Crystal & Case & Theory & Remark & log10 of the equilibrium fractional coverage by the intact molecule at 250 °C, ignoring reactions \\
\hline
OH-terminated amorphous HfO2 (6.7 OH nm⁻²) & bis(cyclopentadienyl)cobalt adsorbed, surface cell area 1.19 nm², p = 10 Pa & transition-state theory on r²SCAN+rVV10 & not checked against measurements; one patch of a glass that a learned potential made & -3.8 \\